Computed values

Formula; Space group; System; Functional; Remark; Result; expt.
ordered Sr0.8Ca0.2S; I4/mmm; -; r2SCAN; -; "lowest optical phonon frequency at Γ (imaginary shown as negative) 55.66 cm^-1; mean high-frequency relative permittivity 4.331; static refractive index n(0) averaged over directions 2.081; birefringence Δn (ne − no) 0.001"; -
SrRu2O6; P-31m; +1.6% biaxial strain in the (10-10) plane; PBEsol; -; lowest optical phonon frequency at Γ (imaginary shown as negative) 102.4 cm^-1; -
herzenbergite (stannous sulfide); -; +3% (001) biaxial strain, out-of-plane dimension fixed; LDA; -; lowest optical phonon frequency at Γ (imaginary shown as negative) 37.68 cm^-1; -
CsLaS2O8; P-3m1; -; r2SCAN; -; "lowest optical phonon frequency at Γ (imaginary shown as negative) -45.87 cm^-1; mean high-frequency relative permittivity 2.333; static refractive index n(0) averaged over directions 1.527; birefringence Δn (ne − no) -0.020"; -
intermetallic MgHfCoGa; F-43m; same cell size and shape as MgHfRhGa; SevenNet-l3i5 (machine-learned potential); -; lowest optical phonon frequency at Γ (imaginary shown as negative) -45.71 cm^-1; -
ilmenite-type ZnSiO3; R-3; -; PBEsol; -; "lowest optical phonon frequency at Γ (imaginary shown as negative) 141.1 cm^-1; mean high-frequency relative permittivity 3.852; static refractive index n(0) averaged over directions 1.963; birefringence Δn (ne − no) 0.029"; ZnSiO3 (amorphous): refractive index 1.65 (at 589 nm)
zirconium telluride Zr3Te2; I4/mmm; -; rVV10; -; lowest optical phonon frequency at Γ (imaginary shown as negative) 59.86 cm^-1; -
In5N2PAs2; R3m; biaxially strained by +1.6% in the (0001) plane; PBEsol; -; lowest optical phonon frequency at Γ (imaginary shown as negative) 31.92 cm^-1; -
Mg2Zn2SSe3; R3m; -; PBEsol; -; lowest optical phonon frequency at Γ (imaginary shown as negative) 38.28 cm^-1; -
tantalum nickel silicide TaNiSi; F-43m; -; HSE12s; -; lowest optical phonon frequency at Γ (imaginary shown as negative) 240.8 cm^-1; -
InAlAsSb; P2221; -; r2SCAN; -; lowest optical phonon frequency at Γ (imaginary shown as negative) 47.56 cm^-1; -
Mg6SiAl; P4/mmm; -; PBEsol; -; "lowest optical phonon frequency at Γ (imaginary shown as negative) 128.2 cm^-1; phonon-limited in-plane resistivity ρab at 300 K 8.368 micro-ohm cm; c-axis resistivity due to electron-phonon scattering at 300 K 10.41 micro-ohm cm; EPC constant λ 0.411; electron mean free path at 300 K 12.08 nm"; -
zinc dioxide (ZnO2); Pa-3; -; r2SCAN; -; "lowest optical phonon frequency at Γ (imaginary shown as negative) 131.9 cm^-1; mean high-frequency relative permittivity 3.792; static refractive index n(0) averaged over directions 1.947; birefringence Δn (ne − no) 0.000"; -
wolframite-type nickel tungsten oxide; -; biaxially strained by -1.5% in the (100) plane; SevenNet-l3i5 (machine-learned potential); not the ground state; lowest optical phonon frequency at Γ (imaginary shown as negative) 96.07 cm^-1; -
intermetallic Ta3Ag; Pm-3n; -; r2SCAN; -; lowest optical phonon frequency at Γ (imaginary shown as negative) 73.26 cm^-1; -
spinel zinc gallium oxide; Fd-3m; under uniaxial strain of +3% in the [110] direction, other dimensions fixed; HSE06; -; lowest optical phonon frequency at Γ (imaginary shown as negative) 129.2 cm^-1; -